compound; symmetry; theory; Abbe number on HSE06's bands; electronic permittivity by independent particles on HSE06's bands; absorption coefficient at 193 nm on HSE06's bands [per μm]
cubic HfSr6O8; Fm-3m; HSE06 with independent particles; 40.9; 3.15; 29.40